| Crystal | Case | Method | Remark | ΔE vs. wurtzite (B4) [meV per formula unit] |
|---|---|---|---|---|
| GaN:Be,Sn (4.17 and 4.17 cat%, respectively), layered hexagonal structure with the layers fixed flat | 0 GPa, Ga44Be2Sn2N48 quasirandom supercell, single configuration | PBEsol | not checked against measurements | 444.9 |
| zinc blende AlN with Ga on 8.33% of the cation sites and La on 8.33% of the cation sites | stress-free, one quasi-random Al40Ga4La4N48 cell | r2SCAN | not checked against measurements | 45.2 |
| Sr/Ge co-doped zinc-blende AlN (12.5% Sr and 12.5% Ge, as fractions of cation sites) | 0 GPa, Al36Sr6Ge6N48 quasirandom supercell, single configuration | r2SCAN | not checked against measurements | 32.8 |